## reconstructed β-Si3N4(0001) surface, free of adsorbates, one impact of a neutral 50 eV Ar atom, incident along the normal, on a line that passes 1.78 Å from N 0.8 Å below the top and 0.46 Å from Si 1.9 Å below the top, slab at 0 K, depths below the host's highest atom, negative above it
r2SCAN molecular dynamics results
remark: one trajectory, not a mean
projectile kinetic energy Ek at time 26.7 fs: 5.66 eV
projectile kinetic energy Ek at time 40.5 fs: 3.70 eV
projectile kinetic energy Ek at time 87.9 fs: 1.78 eV
projectile kinetic energy Ek at time 126 fs: 2.80 eV
projectile kinetic energy Ek at time 142.7 fs: 2.90 eV
projectile kinetic energy Ek at time 176.4 fs: 2.85 eV

## α-quartz SiO2(0001) with 9.7 geminal silanols/nm² and 2.8 added HCl/nm², one impact of a neutral 25 eV Ar atom, incident along the normal, aimed at a point 0.1 Å from the highest Si atom, on a line that passes 1.83 Å from H 1.2 Å above the top and 1.46 Å from H 0.7 Å above the top, slab at 0 K, depths below the host's highest atom, negative above it
r2SCAN molecular dynamics results
remark: the total energy wasn't well conserved; one trajectory, not a mean
projectile kinetic energy Ek at time 1.2 fs: 25.01 eV
projectile kinetic energy Ek at time 7.1 fs: 24.94 eV
projectile kinetic energy Ek at time 13 fs: 24.66 eV
projectile kinetic energy Ek at time 19 fs: 24.07 eV
projectile kinetic energy Ek at time 25 fs: 23.32 eV
projectile kinetic energy Ek at time 31.1 fs: 21.76 eV

## silicon (100)-(2×1) whose dimers each carry one OH and one hydrogen, with all OH on one side of the row, one impact of a neutral 25 eV Ar atom, incident along the normal, aimed at a point 0.1 Å from the highest Si atom, on a line that passes 0.97 Å from H 2.0 Å above the top and 0.73 Å from O 1.5 Å above the top, slab at 0 K, depths below the host's highest atom, negative above it
r2SCAN molecular dynamics results
remark: the total energy wasn't well conserved; one trajectory, not a mean
projectile kinetic energy Ek at time 1.2 fs: 25.01 eV
projectile kinetic energy Ek at time 7.1 fs: 24.88 eV
projectile kinetic energy Ek at time 13 fs: 23.44 eV
projectile kinetic energy Ek at time 20.3 fs: 15.26 eV
projectile kinetic energy Ek at time 21.4 fs: 13.80 eV
projectile kinetic energy Ek at time 29.2 fs: 8.50 eV

## bare Mo(110) surface, one impact of a neutral 75 eV Ar atom, incident along the normal, aimed at a point 0.1 Å from the highest Mo atom, on a line that passes 0.10 Å from Mo at the top and 1.47 Å from Mo 2.1 Å below the top, slab at 0 K, depths below the host's highest atom, negative above it
r2SCAN molecular dynamics results
remark: one trajectory, not a mean
projectile kinetic energy Ek at time 22.6 fs: 11.72 eV
projectile kinetic energy Ek at time 30.3 fs: 15.97 eV
projectile kinetic energy Ek at time 37.5 fs: 16.42 eV
projectile kinetic energy Ek at time 44.8 fs: 16.54 eV
projectile kinetic energy Ek at time 52.1 fs: 16.55 eV

## clean (100) surface of TiN, one impact of a neutral 25 eV Xe atom, incident along the normal, aimed at a point 0.1 Å from the highest Ti atom, on a line that passes 0.10 Å from Ti 0.2 Å below the top and 0.10 Å from N 2.2 Å below the top, slab at 0 K, depths below the host's highest atom, negative above it
r2SCAN molecular dynamics results
remark: one trajectory, not a mean
projectile kinetic energy Ek at time 61.8 fs: 3.04 eV
projectile kinetic energy Ek at time 102.6 fs: 0.75 eV
projectile kinetic energy Ek at time 157.2 fs: 6.31 eV
projectile kinetic energy Ek at time 177 fs: 7.26 eV
projectile kinetic energy Ek at time 196.6 fs: 7.42 eV
projectile kinetic energy Ek at time 234.9 fs: 7.32 eV